{"formula": "sulvanite-type copper vanadium selenide", "xc": "PBEsol", "volume [Å³/atom]": 20.8}
{"formula": "Ti3Sn", "sg": "Pm-3n", "xc": "r²SCAN", "lattice constant a [Å]": 5.227}